According to rev-vdW-DF2, Ti2RhH2 (No. 139) has a magnetic moment of 0.00 μ_B/atom.
At the HSEsol level, Ba5Nb4S15 (P63/mmc) shows a magnetic moment of 0.00 μ_B/atom.